Computed values

a-In–Ga–Zn–O with cation ratio In:Ga:Zn = 4:2:3, In atom (with a share of the trapped electrons; neighbours O at 2.10, 2.11 and 2.16 Å; nearest metal Zn at 2.65 Å; 2.86 Å from the defect) at interstitial H (charge -1; as a hydroxyl; nearest metals In at 2.6 Å, In at 2.8 Å, Zn at 2.8 Å, In at 2.9 Å and Zn at 3.0 Å) | r2SCAN meta-GGA (remark: a learned potential made the glass; it may ionize in a larger cell; metals trap two of the electrons, and in HSE06 such forms are almost never as stable as charge +1) | excess s-electron population in the atomic sphere over that of the same atom in the absence of the defect: 0.17
a-In–Ga–Zn–O with cation ratio In:Ga:Zn = 2:1:1, In atom (with a share of the trapped electrons; neighbours O at 2.07, 2.11 and 2.20 Å; nearest metal Zn at 2.63 Å; 4.41 Å from the defect) at interstitial H (charge -1; as a hydroxyl; nearest metals In at 2.5 Å, Zn at 2.6 Å, Ga at 2.6 Å, In at 2.6 Å and In at 3.0 Å) | r2SCAN meta-GGA (remark: a learned potential made the glass; it may ionize in a larger cell; metals trap two of the electrons, and in HSE06 such forms are almost never as stable as charge +1; includes a lasting rearrangement of the glass) | excess s-electron population in the atomic sphere over that of the same atom in the absence of the defect: 0.17
InGaZnO₄ (amorphous, low density, 5.24 g/cm³), Zn atom (with a share of the trapped electrons; neighbours O at 1.95 and 2.18 Å; H at 1.97 Å; nearest metal In at 2.61 Å; 1.47 Å from the defect) at an O vacancy holding one H (charge -1; as H on metal; the missing O was bonded to 1 In, 1 Ga and 1 Zn; nearest metals Zn at 1.5 Å, Ga at 1.9 Å, In at 2.2 Å, Zn at 2.7 Å and In at 3.1 Å) | r2SCAN meta-GGA (remark: a learned potential made the glass; metals trap two of the electrons, and in HSE06 such forms are almost never as stable as charge +1) | excess s-electron population in the atomic sphere over that of the same atom in the absence of the defect: 0.10
amorphous Ga-Zn oxide (Ga:Zn = 1:2), Ga atom (with a share of the trapped electrons; neighbours O at 1.90, 2.01 and 2.06 Å; nearest metal Zn at 2.57 Å; 1.47 Å from the defect) at an O vacancy (charge 0; the missing O was bonded to 1 Ga and 2 Zn; nearest metals Ga at 1.5 Å, Zn at 1.6 Å, Zn at 2.0 Å, Ga at 3.1 Å and Zn at 3.6 Å) | r2SCAN meta-GGA (remark: a learned potential made the glass) | excess s-electron population in the atomic sphere over that of the same atom in the absence of the defect: 0.12
a-In–Ga–Zn–O with cation ratio In:Ga:Zn = 1:2:1, In atom (with a share of the trapped electrons; neighbours O at 2.07, 2.11, 2.20, 2.23 and 2.32 Å; nearest metal In at 2.76 Å; 2.04 Å from the defect) at an O vacancy (charge 0; the missing O was bonded to 3 In; nearest metals In at 1.8 Å, In at 2.0 Å, In at 2.6 Å, Ga at 3.4 Å and Ga at 4.0 Å) | r2SCAN meta-GGA (remark: a learned potential made the glass; includes a lasting rearrangement of the glass) | excess s-electron population in the atomic sphere over that of the same atom in the absence of the defect: 0.05
amorphous In-Zn oxide (In:Zn = 1:1), In atom (with a share of the trapped electrons; neighbours O at 2.08, 2.14 and 2.23 Å; nearest metal In at 2.83 Å; 1.76 Å from the defect) at an O vacancy (charge 0; the missing O was bonded to 3 In; nearest metals In at 1.8 Å, In at 1.9 Å, In at 2.7 Å, Zn at 3.0 Å and Zn at 3.3 Å) | r2SCAN meta-GGA (remark: a learned potential made the glass) | excess s-electron population in the atomic sphere over that of the same atom in the absence of the defect: 0.10
In-Ga-O in the amorphous phase (In:Ga at. ratio 1:1), In atom (with a share of the trapped electrons; neighbours O at 2.06, 2.11 and 2.17 Å; nearest metal In at 2.70 Å; 5.11 Å from the defect) at interstitial H (charge -1; as a hydroxyl; nearest metals In at 2.6 Å, In at 2.7 Å, Ga at 2.8 Å, In at 2.8 Å and In at 3.0 Å) | r2SCAN meta-GGA (remark: a learned potential made the glass; the structure isn't a minimum in HSE06; metals trap two of the electrons, and in HSE06 such forms are almost never as stable as charge +1; includes a lasting rearrangement of the glass) | excess s-electron population in the atomic sphere over that of the same atom in the absence of the defect: 0.14